Computed values

Hg₃S₂Se [P4̄m2], P-4m2 order with 44% unlike pairs by revPBE0 (remark: doubtful: it includes the strain energy of another functional's geometry) -> E − E(P4̄m2 order, 22% unlike pairs) 0.620 meV per atom
Al₄Ga₂P₃Sb₃ [Pmm2] by PBE0-1/3 (remark: doubtful: it includes the strain energy of another functional's geometry) -> E − E(P4̄m2 order, 22% unlike pairs) 0.302 meV per atom